Ag₃ThBr₂Cl₆ (space group No. 12) was studied in r²SCAN+rVV10, where its unscreened plasma energy of free electrons equals 1.29 eV, its least unscreened plasma energy over polarisations equals 1.06 eV, its lowest plasmon equals 0.98 eV, its width of clear window above plasmon equals 0.00 eV, its sunlight absorbed by an opaque piece equals 88 % and its daylight through a 10 nm film equals 93 %.

the manganese iron niobium oxide MnFe₃Nb₈O₂₄ (space group No. 1) was studied in r²SCAN+U, where its electrons per atom (filled shells, O 2p) equals 4.9 and its band centre from the valence band top (filled shells, O 2p) equals -4.26 eV.

Within r²SCAN, Sc3GaAl3 (space group Imm2) is found to have an electrons per atom (filled shells, Sc 3d) of 1.9, a band centre from the Fermi level (filled shells, Sc 3d) of -1.47 eV, an electrons per atom (filled shells, Ga 4s) of 1.0, a band centre from the Fermi level (filled shells, Ga 4s) of -7.15 eV, an electrons per atom (filled shells, Ga 4p) of 2.4 and a band centre from the Fermi level (filled shells, Ga 4p) of -3.19 eV.

RbOsHBr₆ (space group No. 1) was studied in HSE, where its calculated least direct gap equals 1.55 eV.